{"formula": "RhO(MeCp) adsorbed on Rh(100)", "xc": "rev-vdW-DF2", "remark": "a bond is so stretched that an adsorbate may be little more than its pieces", "shortest bond from adsorbate Rh to surface Rh [Å]": 2.57, "minimum adsorbate–surface C–Rh distance [Å]": 2.09, "minimum adsorbate–surface O–Rh distance [Å]": 1.89, "longest C-C bond length in the adsorbate [Å]": 1.50, "intramolecular Rh–H bond length of the adsorbed species [Å]": 1.96, "intramolecular C–H bond length of the adsorbed species [Å]": 1.15}